First-principles data

We ran DFT (r2SCAN) on a Ga atom (with a share of the trapped electrons; neighbours O at 1.81 and 1.94 Å; H at 1.82 Å; nearest metal In at 2.61 Å; 1.72 Å from the defect) at an O vacancy holding one H (charge -1; as H on metal; the missing O was bonded to 2 Ga and 1 Zn; nearest metals Ga at 1.7 Å, Ga at 1.8 Å, Zn at 3.1 Å, Zn at 3.3 Å and In at 3.4 Å) in amorphous InGaZnO4 with a low mass density of 5.24 g cm⁻³ (remark: not checked against measurements; a learned potential made the glass; metals trap two of the electrons, and in HSE06 such forms are almost never as stable as charge +1; without the cell's charged background, about 0.2 eV higher per unit of positive charge; with the core hole its sign may differ) and found that its initial-state Ga 1s binding-energy shift (relative to its element's mean in the defect-free film) is 0.55 eV and its initial-state Ga 1s binding-energy shift (relative to the same atom without the defect) is 0.95 eV.

When a Ga atom (bonded to 4 O; 2.62 Å from the defect) at interstitial H (charge -1; as a hydroxyl; nearest metals Ga at 2.4 Å, Ga at 2.5 Å, Ga at 2.5 Å, Ga at 2.6 Å and Ga at 2.9 Å) in amorphous Ga2O3 is calculated with DFT (r2SCAN) (remark: not checked against measurements; a learned potential made the glass; metals trap two of the electrons, and in HSE06 such forms are almost never as stable as charge +1; without the cell's charged background, about 0.2 eV higher per unit of positive charge; with the core hole its sign may differ), the initial-state Ga 1s binding-energy shift (relative to its element's mean in the defect-free film) is -0.08 eV and the initial-state Ga 1s binding-energy shift (relative to the same atom without the defect) is -0.15 eV.

When a Ga atom (bonded to 4 O; 2.76 Å from the defect) at an O vacancy holding two H (charge +2; as one H on metal and a hydroxyl; the missing O was bonded to 1 Ga and 3 Zn; nearest metals Ga at 1.7 Å, Zn at 2.1 Å, Zn at 2.2 Å, Zn at 2.7 Å and Ga at 3.0 Å) in amorphous indium gallium zinc oxide with an atomic ratio of In:Ga:Zn = 1:3:2 is calculated with DFT (r2SCAN) (remark: not checked against measurements; a learned potential made the glass; includes a lasting rearrangement of the glass; without the cell's charged background, about 0.2 eV higher per unit of positive charge; with the core hole its sign may differ), the initial-state Ga 1s binding-energy shift (relative to its element's mean in the defect-free film) is 0.15 eV and the initial-state Ga 1s binding-energy shift (relative to the same atom without the defect) is 0.24 eV.

When a Ga atom (with a share of the trapped electrons; neighbours O at 1.87, 1.87 and 1.98 Å; nearest metal In at 2.71 Å; 2.09 Å from the defect) at an O vacancy holding one H (charge -1; as H on metal; the missing O was bonded to 1 Ga and 2 Zn; nearest metals Zn at 2.0 Å, Zn at 2.0 Å, Ga at 2.1 Å, In at 2.6 Å and Ga at 3.3 Å) in amorphous indium gallium zinc oxide with an atomic ratio of In:Ga:Zn = 5:1:3 is calculated with DFT (r2SCAN) (remark: not checked against measurements; a learned potential made the glass; metals trap two of the electrons, and in HSE06 such forms are almost never as stable as charge +1; without the cell's charged background, about 0.2 eV higher per unit of positive charge; with the core hole its sign may differ), the initial-state Ga 1s binding-energy shift (relative to its element's mean in the defect-free film) is 0.45 eV and the initial-state Ga 1s binding-energy shift (relative to the same atom without the defect) is 0.14 eV.

When a Ga atom (bonded to 5 O; 3.73 Å from the defect) at interstitial H (charge -1; as H on metal; nearest metals Zn at 1.6 Å, In at 2.0 Å, In at 3.3 Å, Ga at 3.4 Å and In at 3.6 Å) in amorphous indium gallium zinc oxide with an atomic ratio of In:Ga:Zn = 2:2:1 is calculated with DFT (r2SCAN) (remark: not checked against measurements; a learned potential made the glass; usually not the lowest form at this charge; includes a lasting rearrangement of the glass; without the cell's charged background, about 0.2 eV higher per unit of positive charge; with the core hole its sign may differ), the initial-state Ga 1s binding-energy shift (relative to its element's mean in the defect-free film) is -0.30 eV and the initial-state Ga 1s binding-energy shift (relative to the same atom without the defect) is -0.11 eV.